First-principles data

* beta-Mg3As2 (space group P-3m1): PET-OMAD-S (machine-learned potential) (remark: without LO-TO splitting) ω$_{max}$(Γ) 284 cm-1
* Sc2GaAlO6 (space group R3): SevenNet-0+D3(BJ) (machine-learned potential) (remark: without LO-TO splitting) ω$_{max}$(Γ) 674 cm-1
* IrCo$_2$Ni (space group P3m1): MACE-MPA-0 (machine-learned potential) (remark: without LO-TO splitting) ω$_{max}$(Γ) 239 cm-1
* CoAgZn$_2$ (space group P4/mmm), biaxial ε$_∥$ = +0.5%, (001) plane: PW91 (remark: without LO-TO splitting) ω$_{max}$(Γ) 224 cm-1